First-principles data

At the r2SCAN+rVV10 level, the removal of one surface atom as AlCl3(g) on originally bare AlN(10-10) in which 2.2 N per nm² were replaced by 3 Cl apiece (0.93 nm² supercell) (remark: not checked against measurements; an upper bound) shows a lowest removal energy found among the sites, with any ligands supplied by the surface of 5.94 eV. According to LDA, wurtzite AlN containing 8.33 at.% gallium relative to total cations (no applied stress, one quasirandom Al44Ga4N48 supercell, single-domain homogeneous reversal by way of the h-BN-type structure) has a spontaneous polarisation along c, taken as half the switched charge of 136.5 μC cm⁻². At the RPBE on rescaled rev-vdW-DF2 geometries level, substitutional Ru at the Ta site 4.2 Å below the Si-terminated TaSi2(10-12) surface (remark: the same calculation in rev-vdW-DF2 missed its lab check on pure metals) shows a substitutional energy of Ru at the Ta site (μ_Ru and μ_Ta from the pure solids) of 0.65 eV. At the harmonic transition-state theory on optB88-vdW//rev-vdW-DF2 level, the reaction Pt(CH3C(O)CHC(CH2)O)(acac)* → Pt(acac)* + CH3C(O)CHC(CH2)O* on Si-terminated PtSi(011) (axes b < a < c) (acac: acetylacetonate) (remark: the same calculation in rev-vdW-DF2 missed its lab check on barriers; the barrier may be far too high, as the path may not begin at the reactant's lowest pose) shows a log10 of the forward rate constant in s⁻¹ at 200 °C of 8.6, a log10 of the forward rate constant in s⁻¹ at 300 °C of 9.5, a log10 of the forward rate constant in s⁻¹ at 400 °C of 10.1 and a lg(k_rev/s⁻¹) at 300 °C, site-normalised, unit coverages of 0.7. According to r2SCAN, Na_Ta in a-Ta4N5 (mean value over the sites sampled) (remark: a learned potential made the glass) has a net atomic charge of Na from Bader analysis of 0.82 e, a volume assigned to sodium by Bader partitioning of the charge density of 7.1 Å^3, a Na magnetic moment of 0.0 Bohr magnetons and a shortest Na–X distance (X = any atom) of 2.19 angstrom. At the r2SCAN+rVV10 level, a regular Hf-O bond near the interface of amorphous HfO2 on monolayer WSe2 (2.4 Å into the amorphous HfO2 from interface 1, total charge 0, reaction: Hf-O + H2O → Hf-OH + H-O) (remark: one path at one site in one model; the end is hardly a minimum; the products have a lower arrangement; not checked against measurements) shows a reverse energy barrier of 0.03 eV and an energy difference between final and initial states, E_f − Ei of 1.00 eV. According to PBEsol, O-deficient, Ba-doped monoclinic HfO2 (P21/c), 3.12% of cation sites holding Ba and 1.56% of O sites empty for charge neutrality (film constrained in plane to the (001) net of the polar phase, biaxially strained by -2%, own lowest-energy orientation, alloy modeled by one Hf31BaO63 SQS) (remark: not checked against measurements) has a calculated Eg (counting any defect levels) of 3.99 eV. According to LAK on r2SCAN geometries, a Ga atom (bonded to 4 O at 1.84 to 1.87 Å) in melt-quenched amorphous InGaZnO4 (quench rate 3 K/ps) (quenched, defect-free, sample ID 2) (remark: such values missed their lab check; a learned potential made the glass) has a nuclear quadrupole coupling constant C_Q of ⁷¹Ga of 10.2 MHz. According to PBEsol, the band of the symmetric Ru-N stretch of N bonded to two C and two Ru (mixed with the motion of the slab's own bonds; one mode per cell) at the reacting site before the step NMe2* + H* → HNMe2 (earlier: HNMe2 dissociates at a bond to H) on pristine Ru(0001) slab (1.0 nm² surface cell) (remark: such values missed their lab check in r2SCAN+rVV10) has a harm. freq. of 316 cm-1. According to HSE06, an interstitial Al atom in bixbyite In2O3 (charge state +3) has an interatomic separation r(Al-O) for the 2 O atoms closest to Al of 1.73 angstrom, an Al–O bond-stretching stiffness for each of the 2 O atoms closest to Al of 18.0 eV/Å², a d(Al–O) for the 3rd–4th nearest O atoms of 1.77 angstrom, a k_stretch(Al–O) for the 3rd–4th nearest O of 14.0 eV/Å², a distance between Al and its nearest In neighbour of 2.71 angstrom and a spring constant for stretching between aluminum and the closest indium atom of 6.4 eV/Å². According to PBEsol, a Cl substitutional on Al in Al3Hf (No. 139) (2b sublattice of Al, Strukturbericht D0_22) (remark: not checked against measurements) has an E_f − E_f,min for Cl sites, Al-rich limit bounded by zero native defect formation energy of 0.46 eV, an E_f − E_f,min for Cl sites, Hf-rich limit bounded by zero native defect formation energy of 0.00 eV and a ΔEf relative to the most stable Cl site (midpoint chemical potentials) of 0.00 eV. At the scalar-relativistic ωB97M-V level, the isolated neutral Co–Zr diatomic system (lowest-energy state found, with respect to the isolated atoms) (remark: not checked against measurements) shows an interaction potential at an internuclear distance of 0.25 Å of 10952.4 eV, an interaction potential at an internuclear distance of 0.3 Å of 7139.2 eV, an interaction potential at an internuclear distance of 0.35 Å of 4750.9 eV, an interaction potential at an internuclear distance of 0.4 Å of 3309.2 eV, an interaction potential at an internuclear distance of 0.45 Å of 2368.1 eV and an interaction potential at an internuclear distance of 0.5 Å of 1725.5 eV. At the HSE06 ΔSCF on r2SCAN+rVV10 geometries level, a C atom (in C3H7Cl2Si; bonded to 2 H and 2 C) of the adsorbed product of the step O-H* + Si(nPr)Cl3 → O-Si(nPr)Cl2* + HCl on hydroxylated α-Al2O3(0001), with 15.3 bridging OH per nm² (coverage 0.73 per nm²) (remark: not checked against measurements; the product may have lower forms) shows a core-level C 1s binding-energy shift (relative to C bonded to 2 H and 2 C in gaseous Si(nPr)Cl3) of -2.12 eV. According to LDA on r2SCAN+rVV10 geometries, a free-standing HfO2 slab (parent phase: tetragonal P42/nmc, orientation: (101), cation layers: 8) (Miller indices based on a 3.6 × 3.6 × 5.2 Å unit cell, relaxed in-plane lattice constants, areas taken before relaxation, unpassivated) (remark: not checked against measurements) has an E_rel of the parent crystal (reference: bulk monoclinic P21/c) of 114.6 meV per cation. At the PBE0-D3(BJ)//ωB97X-D3(BJ) level, dissociative electron attachment to gas-phase CuBr producing Cu⁻ and Br (remark: not checked against measurements; includes a large, rough spin-orbit shift) shows a minimum energy thermochemically required for the reaction at 0 K of 2.11 eV. At the PBE0-D3(BJ)/SMD//B3LYP-D4 level, the aqueous cleavage of the Ge-Si bond of Ge(SiH3)2(OH)-SiH3 (a cluster model of SiGe) by HF (3 further explicit waters, etchant at 1 mol/L, direct path with no adduct) (remark: this method missed its lab check; ωB97M-V's barriers for Ge and SiGe are far above those from measured etch rates) shows a maximum Gibbs energy rise from the reactants or any minimum to a later transition state at 25 °C of 156.0 kJ mol⁻¹ and a log₁₀(k_TST/s⁻¹) per bond (25 °C, [etchant] = 1 M) of -14.5.